DFT results

ZrNiAs (No. 62) was studied in r2SCAN, where its bulk modulus equals 171 GPa. AsIO$_5$ (No. 9) was studied in r2SCAN, where its bulk modulus equals 37 GPa. Within PBEsol, Ir$_2$AsO$_6$ (No. 12) is found to have a bulk modulus of 136 GPa. Within r2SCAN+rVV10, La$_5$RuSn$_2$ (No. 55) is found to have a bulk modulus of 52 GPa. Within PBEsol, Ta$_4$N$_5$ (No. 87) is found to have a bulk modulus of 314 GPa. Bi$_8$S$_3$ (No. 166) was studied in r2SCAN+rVV10, where its bulk modulus equals 37 GPa. Ba$_4$Ti$_3$O$_{10}$ (No. 42) was studied in r2SCAN, where its bulk modulus equals 105 GPa. Within r2SCAN+rVV10, InMo3Te3 (P63/m) is found to have a bulk modulus of 42 GPa. Within r2SCAN, Mo$_3$Zn$_2$N (No. 213) is found to have a bulk modulus of 242 GPa. InGa$_2$N$_3$ (No. 36) was studied in r2SCAN, where its bulk modulus equals 176 GPa. Within r2SCAN, TmMnO3 (P63cm) is found to have a bulk modulus of 179 GPa. Within r2SCAN+rVV10, NaSb(PO$_4$)$_2$ (No. 12) is found to have a bulk modulus of 49 GPa. In the lab, Sb2Te3 (R-3m) shows a bulk modulus of 44.8 GPa (single crystal). Within r2SCAN, rhombohedral Sb$_2$Te$_3$ (No. 166) is found to have a bulk modulus of 21 GPa. Within r2SCAN, FePtSb$_4$ (No. 10) is found to have a bulk modulus of 92 GPa. Within r2SCAN, LuFe6Sn6 (P6/mmm) is found to have a bulk modulus of 105 GPa. Na$_3$Au$_2$Sn (No. 227) was studied in r2SCAN, where its bulk modulus equals 38 GPa.